Relaxed structures from a DFT study of Zn on Ge's site in GeSi3 (P-4m2)

They can include metastable forms and reference structures, such as a clean host or a free molecule. Learned potentials proposed many of the starting structures, and made any amorphous part.

A periodic cell (Ge11Si36Zn, charge -2), relaxed in HSE06:
48
Lattice="-3.8855 -7.7711 -5.4926 3.8855 -7.7711 5.4926 -7.7711 3.8855 5.4926" pbc="T T T"
Zn -3.882 -7.772 -5.485
Si -5.8 -5.808 -2.753
Si -1.97 -9.739 -2.75
Si -1.966 -5.795 -2.744
Si -1.929 -11.674 -1.409
Si -5.827 -7.771 -1.425
Si -1.936 -7.767 -1.434
Si -5.827 -3.882 -1.392
Si -1.916 -3.868 -1.399
Ge -0.012 -11.676 0.03
Ge -3.876 -7.767 -0.019
Ge -0.01 -7.771 -0.006
Ge -7.784 -3.875 -0.023
Ge -3.87 -3.875 -0.002
Ge 0.006 -3.87 0.033
Si 0.009 -13.639 1.379
Si -3.886 -9.707 1.382
Si 0.001 -9.721 1.378
Si -7.786 -5.819 1.392
Si -3.887 -5.828 1.391
Si 0.001 -5.828 1.382
Si -7.787 -1.946 1.4
Si -3.873 -1.931 1.395
Si 0.003 -1.908 1.376
Si -5.81 -9.735 2.745
Si -1.942 -9.714 2.74
Si 1.923 -9.694 2.747
Si 1.923 -5.859 2.749
Si -5.837 -5.832 2.743
Si -1.944 -5.834 2.746
Si -1.917 -1.964 2.742
Si -5.828 -1.931 2.739
Si -5.869 -11.654 4.106
Si -5.851 -7.782 4.086
Si -1.955 -7.778 4.093
Si 1.997 -7.781 4.102
Si -5.829 -3.882 4.083
Si -1.955 -3.891 4.095
Si -5.834 0.013 4.085
Ge -3.903 -7.769 5.493
Ge 0.02 -7.777 5.45
Ge -3.892 -3.894 5.508
Ge 0.005 -3.896 5.49
Ge -3.881 -0.001 5.489
Si 0.015 -5.851 6.882
Si -3.887 -5.837 6.908
Si -3.888 -1.941 6.901
Si -1.915 -5.803 8.238

A periodic cell (Ge11Si36Zn, charge +2, net moment 2 μB), relaxed in HSE06:
48
Lattice="-3.8855 -7.7711 -5.4926 3.8855 -7.7711 5.4926 -7.7711 3.8855 5.4926" pbc="T T T"
Si -5.847 -5.837 -2.732
Si -1.952 -11.67 -1.385
Si -5.826 -7.776 -1.383
Si -1.944 -7.773 -1.391
Si -5.835 -3.874 -1.386
Si -1.958 -3.874 -1.395
Ge -3.881 -7.764 -0.002
Ge -7.784 -3.889 0.021
Ge -3.89 -3.891 -0.001
Si -3.881 -9.711 1.395
Si -0.006 -9.716 1.418
Si -7.771 -5.84 1.409
Si -3.885 -5.831 1.402
Si -0.004 -5.822 1.414
Si -7.767 -1.927 1.4
Si -3.885 -1.948 1.396
Si -0.005 -13.542 1.485
Si -0.005 -2.009 1.485
Si -5.835 -9.695 2.72
Si -1.947 -9.722 2.743
Si -5.825 -5.827 2.738
Si -1.943 -5.821 2.739
Si -9.695 -1.95 2.747
Si -5.825 -1.942 2.728
Si -9.703 -5.827 2.755
Si -1.963 -1.94 2.754
Si -5.774 -11.654 4.03
Si 1.887 -7.769 4.027
Si -5.811 -7.771 4.079
Si -1.938 -7.772 4.08
Si -5.825 -3.883 4.074
Si -1.949 -3.898 4.101
Si -5.812 -0.003 4.076
Ge -7.764 0.023 5.438
Ge -7.76 -7.793 5.452
Ge -3.876 -7.773 5.478
Ge 0.006 -7.774 5.496
Ge -7.76 -3.883 5.466
Ge -3.895 -3.886 5.48
Ge -0.01 -3.877 5.487
Ge -3.889 0.002 5.492
Zn -7.766 3.871 5.49
Si -3.881 -5.83 6.876
Si 0.007 -5.817 6.888
Si -3.885 -1.95 6.879
Si -5.814 -5.857 8.205
Si -1.949 -5.844 8.211
Si -5.821 -1.911 8.21

A periodic cell (Ge11Si36Zn, net moment 2 μB), relaxed in HSE06 with forces of up to 0.13 eV/Å left:
48
Lattice="-3.8855 -7.7711 -5.4926 3.8855 -7.7711 5.4926 -7.7711 3.8855 5.4926" pbc="T T T"
Si -1.927 -9.729 -2.711
Si -5.818 -5.829 -2.741
Si -1.919 -5.807 -2.707
Si -1.948 -11.688 -1.4
Si -5.82 -7.775 -1.403
Si -1.928 -7.771 -1.396
Si -5.839 -3.881 -1.395
Si -1.942 -3.849 -1.393
Ge -0.01 -11.706 -0.005
Ge -7.765 -7.768 -0.004
Ge -3.878 -7.764 0
Ge -7.789 -3.885 0.028
Ge -3.885 -3.883 0.005
Si -3.896 -9.716 1.39
Si -0.017 -9.739 1.378
Si -7.771 -5.839 1.413
Si -3.887 -5.826 1.403
Si -0.017 -5.807 1.378
Si -7.768 -1.929 1.409
Si -3.87 -1.932 1.39
Si 0.047 -13.607 1.462
Si 0.047 -1.935 1.455
Si -5.852 -9.703 2.732
Si -1.955 -9.721 2.737
Si 1.91 -9.718 2.708
Si -5.827 -5.829 2.75
Si -1.944 -5.829 2.742
Si 1.904 -5.826 2.713
Si -5.815 -1.935 2.739
Si -1.928 -1.944 2.743
Si -5.785 -11.658 4.045
Si 1.965 -7.77 4.013
Si -5.839 -7.776 4.091
Si -1.937 -7.778 4.083
Si -5.824 -3.881 4.081
Si -1.953 -3.891 4.087
Si -5.827 0.003 4.089
Ge -3.882 -7.776 5.477
Ge 0.031 -7.776 5.456
Zn 3.817 -7.775 5.471
Ge -7.766 -3.883 5.489
Ge -3.89 -3.89 5.495
Ge -0.01 -3.889 5.489
Ge -7.769 0.045 5.488
Si -3.9 -5.838 6.883
Si 0.017 -5.836 6.878
Si -3.91 -1.943 6.882
Si -1.947 -5.84 8.22

A periodic cell (Ge11Si36Zn), relaxed in HSE06:
48
Lattice="-3.8855 -7.7711 -5.4926 3.8855 -7.7711 5.4926 -7.7711 3.8855 5.4926" pbc="T T T"
Si -1.928 -9.716 -2.722
Si -5.842 -5.827 -2.732
Si -1.95 -11.697 -1.415
Si -5.845 -7.767 -1.376
Si -1.926 -7.767 -1.391
Si -5.814 -3.872 -1.383
Si -1.938 -3.845 -1.399
Ge -3.877 -7.76 -0.012
Ge -7.764 -3.883 -0.023
Ge -3.871 -3.876 0.004
Si -0.001 -9.759 1.391
Si -3.878 -9.71 1.378
Si -7.777 -5.818 1.402
Si -3.894 -5.827 1.4
Si -0.007 -5.79 1.391
Si -7.771 -1.943 1.396
Si -3.885 -1.925 1.401
Si 0.001 -13.668 1.5
Si 0.004 -1.869 1.495
Si -5.803 -9.737 2.718
Si -1.941 -9.723 2.73
Si -5.839 -5.835 2.746
Si -1.949 -5.821 2.734
Si 1.918 -5.849 2.718
Si -5.831 -1.933 2.743
Si -9.694 -1.931 2.765
Si -1.952 -1.938 2.767
Si -5.817 -11.657 4.085
Si -5.837 -7.801 4.076
Si -1.959 -7.774 4.082
Si 1.939 -7.776 4.082
Si -5.823 -3.886 4.084
Si -1.947 -3.899 4.103
Si -5.822 0.025 4.08
Ge -0.004 -7.784 5.441
Ge -7.781 -7.874 5.468
Ge -3.901 -7.775 5.479
Ge -7.761 -3.884 5.483
Ge -3.888 -3.89 5.494
Ge 0.007 -3.891 5.482
Ge -3.899 -0.001 5.511
Ge -7.766 0.1 5.473
Si 0.006 -5.852 6.868
Si -3.881 -5.839 6.895
Si -3.888 -1.953 6.903
Si -5.842 -5.819 8.205
Si -1.914 -5.808 8.211
Zn -3.88 -3.886 10.867

A periodic cell (Ge11Si36Zn, charge +1, net moment 3 μB), relaxed in HSE06 with forces of up to 0.13 eV/Å left:
48
Lattice="-3.8855 -7.7711 -5.4926 3.8855 -7.7711 5.4926 -7.7711 3.8855 5.4926" pbc="T T T"
Zn -3.881 -7.782 -5.453
Si -1.942 -9.72 -2.744
Si -5.837 -5.829 -2.741
Si -1.944 -11.663 -1.389
Si -5.825 -7.776 -1.406
Si -1.947 -7.775 -1.403
Si -5.835 -3.88 -1.396
Si -1.953 -3.879 -1.401
Ge -3.887 -7.766 -0.003
Ge -7.787 -3.888 0.02
Ge -3.889 -3.887 0.002
Si -0.002 -13.551 1.434
Si -3.881 -9.71 1.395
Si -0.004 -9.704 1.412
Si -7.772 -5.841 1.402
Si -3.886 -5.83 1.396
Si -0.002 -5.834 1.404
Si -0.001 -1.998 1.434
Si -7.771 -1.934 1.401
Si -3.882 -1.948 1.399
Si -5.835 -9.694 2.732
Si -1.946 -9.717 2.748
Si -5.826 -5.826 2.739
Si -1.942 -5.824 2.74
Si -1.949 -1.95 2.749
Si -9.708 -1.945 2.746
Si -5.826 -1.949 2.735
Si -5.802 -11.653 4.042
Si 1.917 -7.765 4.043
Si -5.82 -7.765 4.083
Si -1.938 -7.77 4.079
Si -5.824 -3.887 4.08
Si -1.944 -3.896 4.094
Si -5.823 -0.008 4.075
Ge -7.763 -7.763 5.479
Ge -3.877 -7.777 5.485
Ge 0.01 -7.774 5.501
Ge -7.766 -3.885 5.475
Ge -3.889 -3.885 5.487
Ge -0.006 -3.88 5.494
Ge -7.768 -0.006 5.464
Ge -3.886 0.003 5.481
Si -3.883 -5.832 6.874
Si 0.005 -5.82 6.891
Si -3.882 -1.941 6.875
Si -5.814 -5.846 8.22
Si -1.952 -5.84 8.223
Si -5.818 -1.917 8.219

A periodic cell (Ge11Si36Zn, charge +1, net moment 1 μB), relaxed in HSE06:
48
Lattice="-3.8855 -7.7711 -5.4926 3.8855 -7.7711 5.4926 -7.7711 3.8855 5.4926" pbc="T T T"
Si -1.922 -9.721 -2.696
Si -5.84 -5.826 -2.721
Si -1.913 -5.809 -2.702
Si -1.939 -11.691 -1.387
Si -5.837 -7.769 -1.373
Si -1.929 -7.766 -1.374
Si -5.861 -3.874 -1.374
Si -1.964 -3.848 -1.37
Ge -3.882 -7.762 -0.002
Ge -7.835 -3.881 0.009
Ge -3.909 -3.879 0.02
Si 0 -9.753 1.396
Si -3.884 -9.715 1.386
Si -7.792 -5.83 1.409
Si -3.896 -5.832 1.412
Si -0.005 -5.795 1.398
Si -7.782 -1.925 1.4
Si -3.874 -1.927 1.409
Si 0.017 -13.622 1.529
Si 0.018 -1.914 1.524
Si -5.837 -9.709 2.695
Si -1.945 -9.735 2.726
Si -5.845 -5.827 2.739
Si -1.942 -5.819 2.733
Si -5.833 -1.929 2.73
Si -1.948 -1.942 2.774
Si -5.837 -11.663 4.002
Si 1.975 -7.776 3.999
Si -5.821 -7.789 4.069
Si -1.908 -7.781 4.064
Si -5.82 -3.879 4.076
Si -1.945 -3.901 4.105
Si -5.836 0.018 4.081
Ge -3.86 -7.786 5.447
Ge -7.756 -7.866 5.47
Ge 0.059 -7.779 5.455
Ge -7.753 -3.882 5.48
Ge -3.889 -3.89 5.484
Ge 0.001 -3.89 5.485
Ge -3.902 0.01 5.488
Ge -7.773 0.09 5.474
Si -3.889 -5.853 6.86
Si 0.023 -5.838 6.876
Si -3.9 -1.94 6.87
Si -5.827 -5.855 8.188
Si -1.939 -5.845 8.179
Si -5.839 -1.928 8.198
Zn -3.9 -3.89 10.962

A periodic cell (Ge11Si36Zn, charge -1, net moment 1 μB), relaxed in DD-RSH-CAM with forces of up to 0.15 eV/Å left:
48
Lattice="-3.8855 -7.7711 -5.4926 3.8855 -7.7711 5.4926 -7.7711 3.8855 5.4926" pbc="T T T"
Si -1.943 -9.728 -2.733
Si -5.826 -5.817 -2.736
Si -1.937 -5.806 -2.733
Si -1.943 -11.687 -1.417
Si -5.837 -7.77 -1.402
Si -1.932 -7.768 -1.416
Si -5.816 -3.874 -1.393
Si -1.929 -3.856 -1.405
Ge -0.007 -11.713 -0.004
Ge -7.775 -7.771 0.009
Ge -3.877 -7.763 -0.014
Ge -7.77 -3.879 -0.026
Ge -3.87 -3.876 0.003
Si -3.881 -9.708 1.382
Si -0.003 -9.742 1.387
Si -7.779 -5.816 1.4
Si -3.89 -5.828 1.4
Si -0.008 -5.809 1.39
Si -7.775 -1.945 1.4
Si -3.881 -1.928 1.402
Si 0.004 -13.641 1.454
Si 0 -1.901 1.451
Si -5.805 -9.734 2.729
Si -1.943 -9.719 2.733
Si 1.925 -9.7 2.726
Si 1.919 -5.853 2.73
Si -5.837 -5.83 2.744
Si -1.948 -5.829 2.742
Si -5.829 -1.932 2.74
Si -1.942 -1.953 2.761
Si -5.839 -11.654 4.086
Si -5.839 -7.788 4.07
Si -1.96 -7.778 4.081
Si 1.96 -7.779 4.083
Si -5.824 -3.882 4.078
Si -1.952 -3.897 4.096
Si -5.823 0.019 4.075
Ge 0.002 -7.78 5.445
Ge -3.901 -7.772 5.486
Ge -7.769 -3.886 5.484
Ge -3.89 -3.892 5.503
Ge 0.003 -3.895 5.488
Ge -7.762 0.052 5.494
Si 0.011 -5.853 6.879
Si -3.883 -5.839 6.906
Si -3.887 -1.946 6.906
Si -1.914 -5.807 8.222
Zn -3.883 -3.888 10.944

A periodic cell (Ge11Si36Zn, charge -2), relaxed in DD-RSH-CAM:
48
Lattice="-3.8855 -7.7711 -5.4926 3.8855 -7.7711 5.4926 -7.7711 3.8855 5.4926" pbc="T T T"
Zn -3.881 -7.772 -5.484
Si -1.968 -9.741 -2.746
Si -5.802 -5.805 -2.749
Si -1.964 -5.791 -2.739
Si -1.929 -11.676 -1.413
Si -5.826 -7.771 -1.43
Si -1.935 -7.767 -1.441
Si -5.826 -3.88 -1.394
Si -1.913 -3.865 -1.401
Ge -0.012 -11.675 0.031
Ge -7.766 -7.772 -0.004
Ge -3.874 -7.765 -0.021
Ge -0.01 -7.771 -0.008
Ge -7.782 -3.874 -0.021
Ge -3.868 -3.875 -0.001
Ge 0.009 -3.873 0.034
Si 0.009 -13.628 1.394
Si -3.884 -9.705 1.384
Si -0.002 -9.719 1.381
Si -7.787 -5.818 1.398
Si -3.887 -5.828 1.396
Si -0.002 -5.83 1.386
Si -7.788 -1.945 1.407
Si -3.873 -1.931 1.401
Si 0.002 -1.918 1.391
Si -5.808 -9.732 2.741
Si -1.943 -9.714 2.74
Si 1.92 -9.697 2.743
Si 1.921 -5.858 2.746
Si -5.838 -5.832 2.742
Si -1.945 -5.834 2.746
Si -1.919 -1.967 2.747
Si -5.827 -1.931 2.738
Si -5.858 -11.653 4.091
Si -5.852 -7.781 4.079
Si -1.957 -7.778 4.088
Si 1.989 -7.782 4.088
Si -5.827 -3.882 4.077
Si -1.957 -3.894 4.094
Si -5.833 0.013 4.079
Ge 0.018 -7.779 5.447
Ge -3.905 -7.77 5.493
Ge -3.894 -3.895 5.511
Ge 0.005 -3.897 5.491
Si 0.017 -5.854 6.884
Si -3.888 -5.84 6.914
Si -3.888 -1.939 6.906
Si -1.913 -5.805 8.234

A periodic cell (Ge11Si36Zn, charge +2, net moment 2 μB), relaxed in DD-RSH-CAM:
48
Lattice="-3.8855 -7.7711 -5.4926 3.8855 -7.7711 5.4926 -7.7711 3.8855 5.4926" pbc="T T T"
Si -5.851 -5.836 -2.73
Si -1.952 -11.672 -1.388
Si -5.825 -7.776 -1.386
Si -1.943 -7.772 -1.394
Si -5.838 -3.874 -1.388
Si -1.96 -3.872 -1.397
Ge -3.88 -7.763 -0.002
Ge -7.786 -3.888 0.022
Ge -3.891 -3.892 0
Si -3.882 -9.71 1.4
Si -0.006 -9.719 1.419
Si -7.771 -5.841 1.412
Si -3.886 -5.831 1.407
Si -0.004 -5.818 1.413
Si -7.766 -1.925 1.404
Si -3.885 -1.949 1.4
Si -0.004 -13.531 1.502
Si -0.004 -2.02 1.501
Si -5.836 -9.693 2.719
Si -1.947 -9.722 2.743
Si -5.827 -5.827 2.738
Si -1.942 -5.821 2.738
Si -5.825 -1.943 2.729
Si -9.7 -5.829 2.76
Si -9.691 -1.948 2.752
Si -1.965 -1.942 2.757
Si -5.768 -11.653 4.017
Si 1.882 -7.769 4.011
Si -5.811 -7.77 4.076
Si -1.934 -7.772 4.075
Si -5.825 -3.884 4.07
Si -1.949 -3.899 4.097
Si -5.812 -0.003 4.072
Ge -7.765 0.026 5.437
Ge -7.76 -7.796 5.453
Ge -3.873 -7.773 5.475
Ge 0.011 -7.775 5.494
Ge -7.759 -3.883 5.469
Ge -3.895 -3.887 5.479
Ge -0.011 -3.876 5.488
Ge -3.888 0.001 5.49
Zn -7.767 3.871 5.494
Si -3.882 -5.832 6.877
Si 0.005 -5.818 6.891
Si -3.886 -1.951 6.881
Si -5.814 -5.859 8.202
Si -1.95 -5.845 8.209
Si -5.822 -1.909 8.207

A periodic cell (Ge11Si36Zn, net moment 2 μB), relaxed in DD-RSH-CAM with forces of up to 0.13 eV/Å left:
48
Lattice="-3.8855 -7.7711 -5.4926 3.8855 -7.7711 5.4926 -7.7711 3.8855 5.4926" pbc="T T T"
Si -1.924 -9.73 -2.708
Si -5.822 -5.829 -2.74
Si -1.917 -5.804 -2.705
Si -1.949 -11.688 -1.403
Si -5.817 -7.776 -1.408
Si -1.928 -7.77 -1.402
Si -5.839 -3.881 -1.4
Si -1.94 -3.85 -1.393
Ge -0.012 -11.707 -0.003
Ge -7.763 -7.77 -0.004
Ge -3.876 -7.763 -0.001
Ge -7.788 -3.883 0.027
Ge -3.885 -3.883 0.004
Si -3.896 -9.715 1.394
Si -0.019 -9.74 1.381
Si -7.771 -5.839 1.415
Si -3.889 -5.827 1.406
Si -0.019 -5.806 1.38
Si -7.768 -1.927 1.414
Si -3.872 -1.933 1.393
Si 0.044 -13.595 1.478
Si 0.045 -1.948 1.471
Si -5.851 -9.697 2.729
Si -1.956 -9.72 2.737
Si 1.908 -9.721 2.708
Si -5.829 -5.829 2.749
Si -1.946 -5.828 2.741
Si 1.901 -5.824 2.711
Si -5.816 -1.935 2.738
Si -1.932 -1.947 2.745
Si -5.771 -11.657 4.025
Si 1.96 -7.771 4.002
Si -5.839 -7.773 4.089
Si -1.936 -7.777 4.079
Si -5.827 -3.881 4.077
Si -1.957 -3.892 4.084
Si -5.825 0.002 4.086
Ge -3.881 -7.774 5.478
Ge 0.034 -7.777 5.453
Zn 3.836 -7.775 5.47
Ge -7.767 -3.884 5.49
Ge -3.893 -3.892 5.496
Ge -0.013 -3.887 5.49
Ge -7.767 0.046 5.489
Si -3.902 -5.838 6.89
Si 0.015 -5.837 6.88
Si -3.911 -1.945 6.887
Si -1.946 -5.844 8.217

A periodic cell (Ge11Si36Zn), relaxed in DD-RSH-CAM with forces of up to 0.11 eV/Å left:
48
Lattice="-3.8855 -7.7711 -5.4926 3.8855 -7.7711 5.4926 -7.7711 3.8855 5.4926" pbc="T T T"
Si -5.842 -5.825 -2.721
Si -1.955 -11.696 -1.416
Si -5.834 -7.77 -1.374
Si -1.931 -7.768 -1.391
Si -5.824 -3.866 -1.385
Si -1.94 -3.844 -1.397
Ge -7.775 -7.778 0.022
Ge -3.874 -7.768 -0.001
Ge -7.77 -3.878 -0.032
Ge -3.879 -3.879 -0.001
Si 0.001 -9.763 1.389
Si -3.885 -9.721 1.388
Si -7.776 -5.814 1.4
Si -3.886 -5.827 1.405
Si 0 -5.785 1.387
Si -7.778 -1.936 1.391
Si -3.886 -1.925 1.395
Si -0.002 -13.641 1.523
Si 0.007 -1.895 1.51
Si -5.805 -9.744 2.726
Si -1.941 -9.722 2.724
Si -5.837 -5.835 2.738
Si -1.94 -5.82 2.731
Si 1.917 -5.849 2.721
Si -5.835 -1.929 2.731
Si -9.694 -5.833 2.771
Si -9.689 -1.929 2.771
Si -1.956 -1.935 2.762
Si -5.83 -11.665 4.084
Si -5.832 -7.799 4.069
Si -1.954 -7.774 4.075
Si 1.93 -7.777 4.077
Si -5.82 -3.883 4.072
Si -1.956 -3.896 4.095
Si -5.809 0.024 4.074
Ge -0.005 -7.773 5.441
Ge -7.779 -7.879 5.46
Ge -3.894 -7.768 5.472
Ge -7.757 -3.883 5.477
Ge -3.891 -3.895 5.494
Ge -0.002 -3.895 5.476
Ge -7.759 0.101 5.462
Si -3.883 -5.841 6.904
Si 0.009 -5.846 6.88
Si -3.889 -1.96 6.912
Si -5.842 -5.82 8.207
Si -1.91 -5.808 8.209
Zn -3.888 -3.883 10.895

A periodic cell (Ge11Si36Zn, charge +1, net moment 3 μB), relaxed in DD-RSH-CAM with forces of up to 0.15 eV/Å left:
48
Lattice="-3.8855 -7.7711 -5.4926 3.8855 -7.7711 5.4926 -7.7711 3.8855 5.4926" pbc="T T T"
Zn -3.882 -7.782 -5.453
Si -1.941 -9.725 -2.741
Si -5.838 -5.826 -2.737
Si -1.941 -11.665 -1.391
Si -5.825 -7.777 -1.413
Si -1.945 -7.776 -1.411
Si -5.836 -3.878 -1.399
Si -1.951 -3.876 -1.404
Ge -3.886 -7.765 -0.007
Ge -7.788 -3.887 0.021
Ge -3.888 -3.886 0.003
Si -0.002 -13.545 1.447
Si -3.88 -9.708 1.398
Si -0.005 -9.703 1.415
Si -7.773 -5.841 1.408
Si -3.886 -5.83 1.401
Si -0.004 -5.834 1.407
Si 0 -2.005 1.445
Si -7.772 -1.934 1.409
Si -3.882 -1.947 1.404
Si -5.833 -9.693 2.729
Si -1.946 -9.717 2.748
Si -5.826 -5.827 2.739
Si -1.943 -5.824 2.74
Si -9.708 -1.942 2.75
Si -5.825 -1.949 2.734
Si -1.949 -1.954 2.751
Si -5.796 -11.652 4.03
Si 1.913 -7.764 4.029
Si -5.821 -7.765 4.078
Si -1.94 -7.77 4.073
Si -5.824 -3.887 4.074
Si -1.946 -3.898 4.092
Si -5.824 -0.008 4.069
Ge -7.762 -7.763 5.483
Ge -3.879 -7.777 5.485
Ge 0.011 -7.775 5.497
Ge -7.766 -3.885 5.474
Ge -3.891 -3.886 5.489
Ge -0.006 -3.88 5.495
Ge -7.767 -0.007 5.465
Ge -3.886 0.003 5.48
Si -3.883 -5.833 6.881
Si 0.007 -5.823 6.895
Si -3.883 -1.94 6.881
Si -5.817 -5.846 8.218
Si -1.95 -5.841 8.221
Si -5.822 -1.915 8.215

A periodic cell (Ge11Si36Zn, charge +1, net moment 1 μB), relaxed in DD-RSH-CAM:
48
Lattice="-3.8855 -7.7711 -5.4926 3.8855 -7.7711 5.4926 -7.7711 3.8855 5.4926" pbc="T T T"
Si -1.92 -9.724 -2.694
Si -5.845 -5.823 -2.715
Si -1.911 -5.806 -2.699
Si -1.938 -11.692 -1.388
Si -5.836 -7.769 -1.377
Si -1.927 -7.765 -1.38
Si -5.863 -3.871 -1.374
Si -1.962 -3.847 -1.371
Ge -3.88 -7.76 -0.006
Ge -7.837 -3.879 0.01
Ge -3.908 -3.879 0.02
Si -0.001 -9.754 1.397
Si -3.881 -9.712 1.386
Si -7.792 -5.83 1.412
Si -3.895 -5.832 1.415
Si -0.007 -5.795 1.398
Si -7.783 -1.924 1.404
Si -3.875 -1.927 1.412
Si 0.014 -13.605 1.545
Si 0.014 -1.931 1.538
Si -5.833 -9.707 2.691
Si -1.944 -9.735 2.726
Si -5.845 -5.827 2.738
Si -1.942 -5.819 2.733
Si -5.834 -1.929 2.729
Si -1.953 -1.947 2.779
Si -5.829 -11.662 3.988
Si 1.964 -7.777 3.984
Si -5.821 -7.788 4.064
Si -1.91 -7.781 4.059
Si -5.821 -3.879 4.071
Si -1.948 -3.904 4.107
Si -5.834 0.017 4.075
Ge -3.861 -7.787 5.446
Ge -7.755 -7.866 5.471
Ge 0.06 -7.781 5.451
Ge -7.752 -3.882 5.48
Ge -3.893 -3.892 5.487
Ge 0.002 -3.89 5.486
Ge -3.901 0.01 5.488
Ge -7.77 0.09 5.474
Si -3.888 -5.855 6.864
Si 0.025 -5.841 6.877
Si -3.899 -1.939 6.874
Si -5.828 -5.858 8.186
Si -1.935 -5.846 8.176
Si -5.84 -1.925 8.195
Zn -3.895 -3.889 10.968
